Computed values

HSE06 on r2SCAN geometries gives an O atom (neighbours Ga at 1.94 Å (which has 3 O), Zn at 1.97 Å (4 O), In at 2.12 Å (5 O), Zn at 2.14 Å (4 O); 3.43 Å from the defect) at an O vacancy holding one H (charge 0; as H on metal; the missing O was bonded to 1 Ga and 2 Zn; nearest metals Ga at 1.9 Å, Zn at 1.9 Å, Zn at 2.2 Å, Zn at 3.4 Å and Ga at 3.8 Å) in amorphous-phase InGaZnO4 (remark: not checked against measurements; a learned potential made the glass; it may ionize in a larger cell; this form is never the stable one in HSE06) an oxygen-17 isotropic hyperfine coupling (HFC) of -125 MHz, an oxygen-17 principal hyperfine parameter A of smallest magnitude of -113 MHz, a ¹⁷O hyperfine coupling Ayy (intermediate-magnitude principal value) of -114 MHz and a ¹⁷O HFC tensor principal value of greatest magnitude of -148 MHz.